Computed values

In2O3 [C2/m] by r2SCAN → mean distance from In to its 6 nearest neighbours 2.226 Å
Sc7Rh2Se2, slab cut parallel to the (010) plane, ~14 Å thick, indexed on the ordered crystal's axes by vdW-DF2 → calculated band gap 0.0 eV
Bi2Sb2S3Te3, 2D sheet by r2SCAN → calculated widest gap near the Fermi level 0.360 eV, calculated gap between filled and empty levels 0.360 eV
CaNiAgGe [No. 129], (100) face, film thickness 5.9 Å by PBEsol → work function 3.2 eV
Sn2GeSi [No. 40], (010) face, 12.1 Å slab, dangling bonds saturated with H by HISS (remark: doubtful: this k-mesh is coarse for a metal) → ionization potential 4.8 eV
D019 WIr3 by r2SCAN → density of states within about 0.4 eV of the Fermi level 0.535 states/eV per atom
Sc3As2S [No. 12] by PBEsol → elastic Debye temperature 463.2 K
TiV5Mn4 [P4/mmm], (110) surface, 8.1 Å film by PET-OMat-S (machine-learned potential) → surface energy 2.6 J/m²
Zr4ZnGaC2 [No. 187], (11-20) face, film thickness 6.6 Å by LDA (remark: doubtful: it includes the strain energy of another functional's geometry) → surface energy 2.0 J/m²
Zr6In2N [No. 225], (111) face, film thickness 20.6 Å by HSE06 → calculated band gap 0.0 eV
Hg2Zn4S2TeSe3 [Cm] by PBEsol → mean distance from Se to its 4 nearest neighbours 2.546 Å, mean distance from Te to its 4 nearest neighbours 2.626 Å
SrPt4ZnSb [No. 2] by r²SCAN+SOC → density of states within about 0.4 eV of the Fermi level 0.312 states/eV per atom
CdSn2As2 [No. 166], (11-20) face, film thickness 8.1 Å by r2SCAN → work function 4.6 eV
BaZnIn3 [No. 107], (100) face, film thickness 4.7 Å by PBEsol → surface energy 0.7 J/m²
Mg2CdZnO4 [No. 65] by MACE-MPA-0 (machine-learned potential) → formation energy -2.0 eV per atom
W3MoSi2C6 [No. 156], V_C^0 center (site 6 of 6), 48 atoms/cell by HSE06 → density of states within about 0.4 eV of the Fermi level 0.336 states/eV per atom
Pt2PdNi3 [No. 5] by r2SCAN → density of states within about 0.4 eV of the Fermi level 0.929 states/eV per atom, spin polarisation near the Fermi level -57.11 %, largest spin moment on one atom 1.010 μB
Ti5Mn4Co [No. 123], (110) face, film thickness 6.2 Å by PBEsol (remark: doubtful) → net magnetic moment 0.5 μB per atom
Sn3S4Se2 [C2/m], sheet, 1 layer by HSE06@PBE → calculated band gap 1.7 eV
MnCoAl12 [No. 38], V_Al^0 center (next to 10 Al and 1 Co), 28 atoms/cell by r²SCAN-L → density of states within about 0.4 eV of the Fermi level 0.315 states/eV per atom
Pd7ZnSb2As2 [No. 139], (100) face, film thickness 8.0 Å by GAM (remark: doubtful: it includes the strain energy of another functional's geometry) → surface energy 0.4 J/m²
UAsTe [P4/nmm], (100) surface, 10.2 Å film by PBEsol → net magnetic moment 0.6 μB per atom
Ga5Al3P6As2 [No. 8], C_P center (site 4 of 6), substituted fraction x = 1/12 by r²SCAN+D3(BJ)-ATM → calculated widest gap near the Fermi level 1.603 eV, calculated gap between filled and empty levels 0.000 eV
VMnIrNi [No. 47] by LDA → density of states within about 0.4 eV of the Fermi level 0.803 states/eV per atom, spin polarisation near the Fermi level -2.49 %, largest spin moment on one atom 1.272 μB
Ti2Ga [No. 63], (001) face, film thickness 11.3 Å by r2SCAN → mean distance to the nearest neighbour 2.721 Å, distance between the film's outermost nuclei 9.334 Å, shortest distance between two atoms 2.680 Å
ZrMo2O8 [No. 164] by rVV10 (remark: doubtful: it relaxed to a cell whose proportions differ from the given one's by over 8%) → calculated widest gap near the Fermi level 3.074 eV, calculated gap between filled and empty levels 3.074 eV
TiCo [Pnma] by r²SCAN+rVV10 → density of states within about 0.2 eV of the Fermi level 0.875 states/eV per atom
MgRh2 [Fd-3m], Ba substituting for Mg, 1 in 8 by optB88-vdW (remark: doubtful: it includes the strain energy of another functional's geometry) → substitution energy 0.9 eV
Ta2MoSi2C5 [P3m1] by r2SCAN → density of states within about 0.4 eV of the Fermi level 0.408 states/eV per atom
Ba2AgAuSb2 [P-6m2], neutral Au vacancy, 24-atom cell by rSCAN → density of states within about 0.4 eV of the Fermi level 0.192 states/eV per atom
Mg2AuAg [No. 225], Li_Mg center, substituted fraction x = 1/16 by r2SCAN → density of states within about 0.4 eV of the Fermi level 0.259 states/eV per atom
Y2Hf2N3 [C2/m] by HSE06 (remark: doubtful: it includes the strain energy of another functional's geometry) → formation energy -1.6 eV per atom